First-principles data

Formula  Case  Theory  Remark  Log10 of the uptake rate on Ru(0001) over that on SiO2 (150 °C)
bare Ru(0001) vs. a-SiO$_2$ (4.1 OH/nm²)  initial uptake of pentakis(dimethylamido)tantalum after the inhibitor acetic acid (100 Pa; a full layer wherever it stays), precursor at 10 Pa  transition-state theory on rev-vdW-DF2//r2SCAN+rVV10 (no better than guessing on published processes)  this method missed its lab check on sticking probabilities; first steps on ideal surfaces, not a film's selectivity; one patch of a glass that a learned potential made; the slab has a lower form; this approach missed its lab check on selectivity; uptake on Ru(0001) is rough  -40.7